First-principles data

Task: estimate the ωB97M-V/C-PCM//B3LYP-D4 result for the aqueous cleavage of the Si-O bond of SiF3-OB(OH)3⁻ (a cluster model of borosilicate glass) by HF with H3O⁺ (3 further explicit waters, etchant at 1 mol/L, its parts already together, associative path) (remark: this method missed its lab check).
Answer: Gibbs energy of the second intermediate relative to the separated reactants (adduct, 25 °C) -55.0 kJ/mol

Q: What does r2SCAN meta-GGA give for a Ga atom (bonded to 4 O; 2.78 Å from the defect) at an O vacancy holding one H (charge -1; as H on metal; the missing O was bonded to 1 In, 2 Ga and 1 Zn; nearest metals Zn at 2.1 Å, In at 2.2 Å, Ga at 2.2 Å, Ga at 2.8 Å and Zn at 3.1 Å) in amorphous In-Ga-Zn oxide (In:Ga:Zn = 1:4:1) (remark: such values missed their lab check; a learned potential made the glass; it may ionize in a larger cell; metals trap two of the electrons, and in HSE06 such forms are almost never as stable as charge +1)?
A: The quadrupole coupling C_Q of ⁷¹Ga is 17.5 MHz and the field-gradient asymmetry η is 0.45.

Task: estimate the GGA-PBEsol result for the band of the antisymmetric C-H stretch of CH3 bonded to N (2 modes per cell) at the reacting site before the step NMe2* → MeN=CH2* + H* (earlier: NMe2 is adsorbed alone) on pristine Ru(0001) (in-plane cell area of 1.0 nm²) (remark: such values missed their lab check in r2SCAN+rVV10).
Answer: harmonic wavenumber (intensity-weighted mean) 2972 cm-1

Q: What does GGA-PBEsol give for the band of the C-C stretch of CH2 bonded to C and Si (mixed with the C-C stretch of CH3 bonded to C; rock of CH3 bonded to C; one mode per cell) at the reacting site after the step O-H* + Si(nPr)Cl3 → O-Si(nPr)Cl2* + HCl on OH-terminated α-cristobalite SiO2(101) with 4.9 single Si-OH groups per nm² (in-plane cell area of 1.6 nm²) (remark: not checked against measurements; the product may have lower forms; rough, from few k-points)?
A: The infrared intensity (per cell, summed over both in-plane directions) is 2.5 km/mol.

Task: estimate the r2SCAN molecular dynamics result for one impact of a neutral 50 eV Ar atom on restructured bare β-Si3N4(0001) surface (θin = 0°, aimed 0.1 Å from the topmost atom, here N, along a line 0.10 Å from N in the top level and 1.47 Å from Si 0.6 Å below the top level, surface at 0 K, depth below the host's top atom, negative if above) (remark: one trajectory, not a mean).
Answer: distance from the projectile to its nearest atom (at 39 fs) 2.09 Å, distance from the projectile to its nearest atom (at 92.3 fs) 2.78 Å, distance from the projectile to its nearest atom (at 137 fs) 2.70 Å, distance from the projectile to its nearest atom (at 185.2 fs) 3.05 Å and distance from the projectile to its nearest atom (at 216.2 fs) 3.80 Å

Task: estimate the HISS result for O-site Se (SeO) in bixbyite In2O3 in Ia-3, no. 206 (total spin moment of 1 μB in the +3 charge state and 0 μB in the +2 charge state, with a metastable structure in the +3 charge state) (remark: it has rearranged away from the named sites; one charge is never the lowest (negative U)).
Answer: mass-weighted displacement ΔQ between the charge states (+3/+2) 2.94 amu^½ Å and largest displacement of an atom between the charge states (+3/+2) 0.17 Å

Task: estimate the RPBE//rev-vdW-DF2 result for SiH2Cl2 on Co/Si-terminated CoSi(100) with 3.2 Me-amd nm⁻² preadsorbed (1.56 nm² cell, Me-amd: N,N'-dimethylacetamidinate) (remark: the same calculation in rev-vdW-DF2 missed its lab check on clean surfaces; it may split as it lands; the layer has a lower arrangement that the search missed).
Answer: adsorption energy (negative if bound) 0.22 eV

Q: What does r2SCAN-D4/SMD//B3LYP-D4 give for the cleavage of the Si–N bond of the silicon nitride cluster model Si(NH2)2(OH)-NHSiH3 by HF in aqueous solution (no further explicit solvent waters, etchant at 1 M, associative alternative path, not the lowest located) (remark: this method missed its lab check; ωB97M-V's Si-N barriers are far below those from measured etch rates)?
A: The Gibbs energy barrier at 25 °C (largest rise from the reactants or any minimum reached first) is 122.9 kJ/mol.

Task: estimate the PBEsol on HSE06 geometries result for a C–Sn defect pair (CO–SnHf) in monoclinic HfO2 (charge +1, spin 1/2, on the O site with 3 Hf at a mean 2.08 Å, about C1 symmetry, nucleus: C with 1 O at 1.41 Å, 1 Sn at 2.14 Å and 2 Hf at 2.31 to 2.33 Å, part of the defect and with the most spin) (remark: this charge is never the stable one).
Answer: isotropic ¹³C hyperfine coupling a 77.8 MHz, axial ¹³C hyperfine coupling b (A∥ = a + 2b) 57.8 MHz and net spin on the atom (in its Voronoi cell) 0.631 electrons

Q: What does r2SCAN+rVV10 give for the etch step (*Si)2(*SiH)Si• + Br2(g) → (*Si)2(*SiH)SiBr + Br(g) (the dangling bond taking Br from Br2) on Si(100)-2×1 with the dangling bond of every dimer atom saturated by one H (simulation cell of 1.18 nm²)?
A: The change in the cell's outward dipole (after the step, with any gaseous product gone, from the surface before the step) is -0.12 e Å.

Q: What does HISS give for oxygen interstitial close to the amorphous HfO2/amorphous InGaZnO4 interface (in a-HfO2 0.8 Å from interface 2, nearest neighbours 1 Hf + 1 In + 1 O when q = 0, 3 Hf + 1 In when q = -2) (remark: one site in one model; shallow levels aren't counted)?
A: The stable charge with the Fermi level at the VBM of amorphous InGaZnO4 is 0.00 e and the stable charge with the Fermi level at the CBM of amorphous InGaZnO4 is -2 e.

Task: estimate the PBEsol ΔSCF on r2SCAN+rVV10 geometries result for a Ni atom (bonded to 4 C, and to Si and 2 Ni of the surface) of intact adsorbed Ni(CO)4 on bare NiSi(010), in the setting Pnma, whose b is the shortest axis (coverage 0.89 per nm²) (remark: its lab check passed, but had no case like this; the thin slab distorts; the surface is metastable, as it has a lower form; partly dissociated, with a bond stretched by over 18%; its calibration, in a metal, may not carry over; at best metastable, as a reacted form is lower; less sure for a transition metal in a compound).
Answer: core-level Ni 2p3/2 binding energy (from the Fermi level, calibrated to one measured line) 854.04 eV

Task: estimate the RPBE//rev-vdW-DF2 result for the reaction Si3H8* → SiH3SiH2* + SiH3* on Si-terminated PtSi(011) (axes b < a < c) precovered with 3.8 CH2CHCH2 per nm² (1.58 nm² cell) (remark: the layer rearranges into a higher form than its reference, and a lower one may exist; a lower path, on which other bonds change too, may exist; the reactant is unbound in this method, so this means little).
Answer: activation barrier from the adsorbed reactant 2.79 eV

Task: estimate the HSE06 on r2SCAN geometries result for an O atom (bonded to 2 In and 1 Ga at 1.90 to 2.26 Å) in amorphous InGaO_x (In/Ga = 1/5) (undefected host, quenched structure no. 6) (remark: such values missed their lab check; a learned potential made the glass).
Answer: quadrupole coupling C_Q of ¹⁷O 5.20 MHz

Task: estimate the ωB97M-V/SMD//B3LYP-D4 with no outer waters result for aqueous [Fe(C2H7NO)(OH)(H2O)2]⁺ (distorted trigonal bipyramidal, quintet, ligand bound by 1 alcohol OH and 1 amine N, protonated at coordinated alcohol O; ligand, in any protonation state: ethanolamine).
Answer: HOMO energy -8.475 eV, LUMO energy (may be a diffuse state) 0.586 eV, continuum solvation energy -319.1 kJ/mol and dipole moment (about the center of mass) 7.52 D

Q: What does RPBE on rescaled r2SCAN geometries give for the interstitial-interstitial H–O complex in Mo in Im-3m, no. 229 (108-atom host supercell) (remark: not checked against measurements)?
A: The binding energy (of the most stable configuration found, positive if they attract) is 0.229 eV.

Task: estimate the r2SCAN + Kubo-Greenwood on PBEsol geometries result for amorphous-phase Ru60Al15O25 (melt-quench model, fixed atomic positions) (remark: this method missed its lab check on glasses; its elements have begun to separate, so it may depend on the cell's size; a learned potential made the glass).
Answer: residual resistivity 195 μΩ cm

Q: What does ωB97M-V//ωB97X-D3(BJ) give for the gas-phase ion-pair formation e⁻ + W(NtBu)(NMe2)2 → W(NtBu)(NMe2)⁻ + NMe2⁺ (rearranged) + e⁻ (remark: not checked against measurements; a ground state's spin is unsure)?
A: The thermochemical threshold energy at 0 K is 8.65 eV.

Task: estimate the RPBE on r2SCAN geometries result for amorphous Ni50Zr50 with one Zr atom replaced by Si (arithmetic mean over sites) (remark: not checked against measurements; a learned potential made the glass; some hops differ from the host atom's; only 1 site gave a value; sites were chosen for an easy hop of the host's atom).
Answer: binding energy to a neighbouring Zr vacancy (positive if they attract) -0.02 eV

Task: estimate the HSE06 hybrid DFT result for a vacancy–H defect pair (Va_Y–H_i) in cubic Y2O3 (charge -1, spin 1/2, on the Y site with 6 O at a mean 2.28 Å, about C1 symmetry, nucleus: O with 3 Y at 2.29 to 2.39 Å, with the most spin) (remark: this charge is never the stable one).
Answer: net p spin on the atom (in its PAW sphere) 0.690 electrons

Q: What does DD-PBE0 give for F interstitial in amorphous InGaZnO4 (site where it relaxes to a fluoride ion in charge state -1, d(F–In) = 2.10, 2.32 Å, d(F–Zn) = 2.24 Å, EF = E_CBM, μ_F = ½E(F2)) (remark: a learned potential made the glass; not checked against measurements; one site in one model; includes a lasting rearrangement of the glass)?
A: The formation energy (charge -1) is -3.87 eV.

Task: estimate the TASK on r2SCAN geometries result for GaAlAs2 (P-4m2) at a substitutional Cd doping level of 1.4×10²¹/cm³ (12.5% of Ga positions) (ordered alloy phase, periodic dopants in the neutral charge state, undoped r2SCAN lattice vectors, spin-orbit effects omitted) (remark: not checked against measurements).
Answer: shift on doping of the lowest level into which the valence band edge splits -0.668 eV, spectral weight of the lowest level into which the valence band edge splits 9 %, shift on doping of the second-lowest level into which the valence band edge splits 0.188 eV and spectral weight of the second-lowest level into which the valence band edge splits 89 %

Task: estimate the r2SCAN with half a core hole result for an O atom (neighbours Zn at 1.94 Å (which has 4 O), Zn at 1.95 Å (4 O), Zn at 2.06 Å (4 O), In at 2.07 Å (5 O)) in amorphous InZnO_x (In/Zn = 1/2) (non-defective cell, melt-quench realization 6, spectrum broadened by 1 eV, photon energies calibrated using the experimental ZnO peak) (remark: not checked against measurements; a learned potential made the glass).
Answer: peak cross-section of the O K-edge absorption (1st of 2 peaks) 1.17 Mb and peak cross-section of the O K-edge absorption (2nd of 2 peaks) 0.59 Mb

Task: estimate the HSE06//r2SCAN+rVV10 result for the initially bare SrO-terminated tetragonal SrTiO3(001) surface with 2 Cl in place of each of 7.4 O per nm² (surface area of 1.21 nm² per cell) (remark: a rebuilt layer, which a real surface needn't reach).
Answer: shift of the vacuum level from the unmodified surface (against the potential deep in the slab) 4.33 eV

Task: estimate the r2SCAN meta-GGA result for an In atom (bonded to 5 O; 3.45 Å from the defect) at an O vacancy holding one H (charge +1; as H on metal; the missing O was bonded to 1 In and 2 Ga; nearest metals Ga at 1.9 Å, Ga at 1.9 Å, In at 2.4 Å, In at 3.4 Å and Ga at 3.5 Å) in amorphous InGaO_x (In/Ga = 1/1) (remark: not checked against measurements; a learned potential made the glass; without the cell's charged background, about 0.2 eV higher per unit of positive charge; with the core hole its sign may differ).
Answer: initial-state In 1s binding-energy shift (relative to its element's mean in the defect-free film) -0.19 eV and initial-state In 1s binding-energy shift (relative to the same atom without the defect) 0.03 eV

Q: What does r2SCAN meta-GGA give for oxygen vacancy near the a-Al2O3/a-SiO2 interface (z = 2.6 Å into amorphous Al2O3, with z = 0 at interface 1) (remark: one site in one model; a metastable level in HSE06; the glass itself may hold the carrier; the same calculation in HSE06 missed its lab check)?
A: The transition level above valence band of amorphous Al2O3 (-1/-2) is 4.14 eV.

Task: estimate the r2SCAN-D4/SMD//B3LYP-D4 with no outer waters result for the aqueous equilibrium [Pb(H2PO4)(H2O)4]⁺ + H2PO4⁻ ⇌ [Pb(H2PO4)2(H2O)3] + H2O (ligand, in any protonation state: phosphate) (remark: the same calculation in ωB97M-V/SMD missed its lab check; the method's mean absolute error on like measurements is 10.1 log units).
Answer: log10 of the binding constant at 25 °C 8.0

Q: What does r2SCAN meta-GGA give for an O atom (bonded to 4 Zn; 3.41 Å from the defect) at an O vacancy (charge +2; the missing O was bonded to 1 In and 3 Zn; nearest metals Zn at 2.0 Å, Zn at 2.2 Å, Zn at 2.5 Å, In at 2.6 Å and In at 3.3 Å) in amorphous InZnO_x (In/Zn = 1/5) (remark: not checked against measurements; a learned potential made the glass; without the cell's charged background, about 0.2 eV higher per unit of positive charge; with the core hole its sign may differ)?
A: The initial-state O 1s binding-energy shift (relative to its element's mean in the defect-free film) is 0.52 eV and the initial-state O 1s binding-energy shift (relative to the same atom without the defect) is 0.38 eV.

Q: What does r2SCAN meta-GGA give for an O atom (bonded to 4 In; 3.95 Å from the defect) at an O vacancy (charge 0; the missing O was bonded to 2 In and 1 Zn; nearest metals In at 1.5 Å, In at 1.9 Å, Zn at 2.1 Å, Zn at 3.6 Å and In at 3.6 Å) in amorphous InZnO_x (In/Zn = 2/1) (remark: such values missed their lab check; a learned potential made the glass; includes a lasting rearrangement of the glass)?
A: The quadrupole coupling C_Q of ¹⁷O is 2.57 MHz and the field-gradient asymmetry η is 0.41.

Q: What does r2SCAN on HSE06 geometries give for an Al–Y defect pair (AlSi–YHf) in hafnon (HfSiO4) (charge -1, spin 1/2, about Cs symmetry, nucleus: Hf with 8 O at 2.02 to 2.30 Å, 4.47 Å from the atom with the most spin)?
A: The net spin on the atom (in its Voronoi cell) is -0.001 electrons.

Task: estimate the DD-PBE0 on HSE06 geometries result for a F–Ti defect pair (FO–TiHf) in ordered Hf0.5Zr0.5O2 in Pc, no. 7 (polar orthorhombic phase, Hf and Zr in alternate (001) planes, charge -1, spin 1, on the O site with 2 Hf and 1 Zr at a mean 2.11 Å, about C1 symmetry, nucleus: O with 1 Hf at 2.10 Å, 2 Zr at 2.13 to 2.18 Å and 1 Ti at 2.20 Å, 2.2 Å from the atom with the most spin) (remark: the sign means little, as η is near 1).
Answer: quadrupole coupling eQVzz/h of ¹⁷O 0.92 MHz

Task: estimate the HSE06 on r2SCAN geometries result for an H atom (neighbours Zn at 1.62 Å (which has 3 O), Zn at 1.66 Å (3 O), Zn at 2.02 Å (4 O); nearest O at 2.37 and 2.42 Å) at interstitial H (charge -1; as H on metal; nearest metals Zn at 1.6 Å, Zn at 1.7 Å, Zn at 2.0 Å, Zn at 2.6 Å and Zn at 3.4 Å) in amorphous InZnO_x (In/Zn = 1/3) (remark: such values missed their lab check, which had only other elements; a learned potential made the glass; usually not the lowest form at this charge; the sign means little, as η is near 1).
Answer: quadrupole coupling C_Q of ²H 0.060 MHz and field-gradient asymmetry η 0.96